DFT results

Formula  Space group  Theory  Mean distance from the N site to its first shell of neighbours [Å]
Ga7BN8  Pm  r²SCAN  1.864